First-principles data

We ran r2SCAN meta-GGA on a Ga atom (bonded to 4 O; 3.92 Å from the defect) at an O vacancy (charge 0; the missing O was bonded to 2 In and 1 Ga; nearest metals Ga at 1.1 Å, In at 2.0 Å, In at 3.0 Å, Zn at 3.2 Å and In at 3.6 Å) in amorphous InGaZnO4 generated with a cooling rate of 270 K/ps (remark: not checked against measurements; a learned potential made the glass; includes a lasting rearrangement of the glass; with the core hole its sign may differ) and found that its Ga 1s XPS binding energy shift (initial-state approximation) referenced to the mean of all Ga sites in the defect-free film is -0.23 eV and its Ga 1s binding energy shift in the initial-state approximation, relative to the same atom without the defect is -0.14 eV.